Calculated properties

We ran SevenNet-l3i5 (machine-learned potential) on the (010) surface of HfZrO4 (Pc) (10.1 Å film) and found that its surface energy is 1.60 J/m2.
When the (010) face of HfTa3 (Cmmm, #65) (film 7.1 angstroms in thickness) is calculated with PBEsol, the surface energy is 2.29 J/m2.
We ran PBE on the (0001) face of α2-trititanium aluminide (film 11.5 angstroms in thickness) (remark: doubtful: it includes the strain energy of another functional's geometry) and found that its surface energy is 2.01 J/m2.
When the (11-20) face of Ga3Al2As4Sb (R3m, #160) (film 8.2 angstroms in thickness) is calculated with PBEsol, the surface energy is 0.63 J/m2.
When the (100) surface of BaSrZrTiO6 (I-4) (8.6 Å film) is calculated with rigid-ion Morse (force field) (remark: doubtful), the surface energy is 1.83 J/m2.
When the (100) surface of Cs2S3 (Cmc21) (11.4 Å film) is calculated with PBEsol, the surface energy is 0.19 J/m2.
When the (0001) face of CrSi2-type tantalum digermanide (film 13.6 angstroms in thickness) is calculated with MACE-MPA-0 (machine-learned potential), the surface energy is 1.47 J/m2.
When the (11-20) face of iron palladium (P-6m2, #187) (film 6.8 angstroms in thickness) is calculated with MACE-MPA-0 (machine-learned potential), the surface energy is 1.65 J/m2.
When the (100) face of KH2N (P42/ncm, #138) (film 9.9 angstroms in thickness) is calculated with PET-OMat-S+D3(BJ) (machine-learned potential), the surface energy is 0.19 J/m2.
We ran PET-OMat-S (machine-learned potential) on the (10-10) face of AgAl (P-3m1, #164) (film 5.1 angstroms in thickness) and found that its surface energy is 0.68 J/m2.
When the (0001) surface of 4H-Au (P63/mmc) (12.0 Å film) is calculated with PBEsol, the surface energy is 0.94 J/m2. In the lab, Au (fcc, Fm-3m) shows a mean surface energy of 1.4 J/m².
When the (010) face of TiAl2 (Cmmm, #65) (film 6.1 angstroms in thickness) is calculated with PBEsol (remark: doubtful: it includes the strain energy of another functional's geometry), the surface energy is 1.76 J/m2.
We ran PBE on the (001) face of rock-salt scandium monoantimonide (Fm-3m, #225) (film 14.7 angstroms in thickness) and found that its surface energy is 0.53 J/m2.
When the (11-20) face of Hg2SeTe (R3m, #160) (film 6.7 angstroms in thickness) is calculated with PET-MAD-S 1.6 (machine-learned potential), the surface energy is 0.21 J/m2.
When the (010) face of copper germanium selenide (Cc, #9) (film 17.9 angstroms in thickness) is calculated with r²SCAN+D3(BJ)-ATM (remark: doubtful: it includes the strain energy of another functional's geometry), the surface energy is 0.54 J/m2.
We ran r2SCAN on the (110) face of wolfram (film 11.2 angstroms in thickness) (remark: doubtful: it includes the strain energy of another functional's geometry) and found that its surface energy is 3.52 J/m2. In experiments on W (Im-3m), the mean surface energy is 2.9 J/m² (crystal-vapour).